According to rVV10, MgVI4 [R-3m] (under uniaxial strain of +3.6% in the [11-20] direction, other dimensions fixed) has a lowest Γ-point phonon frequency excluding acoustic modes (imaginary reported as negative) of 17.50 cm⁻¹.
According to DFT-HSE06, Cu2Al2SeS3 [C2] (-1% uniaxial deformation along [010]) has a lowest Γ-point phonon frequency excluding acoustic modes (imaginary reported as negative) of 72.95 cm⁻¹.